## CsBiF$_{6}$ (cesium hexafluorobismuthate) (R$\bar{3}$)
r2SCAN results
magnetic moment: 0.0 μB/atom

## Cs2AgTaS4 (C2), start: r²SCAN
GW (G0W0 from r²SCAN) results
calculated E$_{g}$: 4.2 eV

## CsRbTe (F$\bar{4}$3m)
r²SCAN+rVV10 results
ρ$_{calc}$: 3.50 g/cm3
E$_{hull}$ (compound itself excluded from the hull): 47 meV per atom
atomisation energy per atom: 2.57 eV per atom

## Nd6Mn4P4O7 (P-4m2)
r2SCAN results
remark: 4f moments left out
magnetic moment: 0.0 μB/atom

## MnSiTeO$_{6}$ (P$\bar{3}$1c)
r²SCAN+U+rVV10 results
magnetic moment: 0.0 μB/atom

## ScVNi$_{2}$Sb$_{2}$ (R3m)
r2SCAN results
magnetic moment: 0.0 μB/atom

## double perovskite Ca$_{2}$CrOsO$_{6}$
PBE results
volume per atom: 11 Å3/atom

## Rb2AgIrBr6 (I4/m)
HSEsol results
volume per atom: 29 Å3/atom

## Th$_{3}$PaO$_{8}$ (Cmmm)
r²SCANh results
calculated E$_{g}$: 1.7 eV

## ThV2O7 (R-3m)
r²SCAN+U results
magnetic moment: 0.0 μB/atom

## NaLiSb2O4 (Pc)
r2SCAN results
magnetic moment: 0.0 μB/atom

## MnV$_{2}$O$_{7}$ (P6$_{3}$/m)
r²SCAN+U results
volume per atom: 15 Å3/atom

## BiCoO3 (R-3)
r²SCAN+rVV10 results
ρ$_{calc}$: 7.61 g/cm3
E$_{hull}$ (compound itself excluded from the hull): 85 meV per atom
atomisation energy per atom: 4.50 eV per atom

## ZrMoI$_{7}$ (C2/m)
r²SCAN+rVV10 results
volume per atom: 40 Å3/atom

## MnCrSeS (Cm)
r²SCAN+rVV10 results
ρ$_{calc}$: 4.96 g/cm3
E$_{hull}$ (compound itself excluded from the hull): 55 meV per atom
atomisation energy per atom: 4.12 eV per atom

## H$_{5}$O$_{2}$Cl (P2/m)
optB86b-vdW results
calculated E$_{g}$: 4.6 eV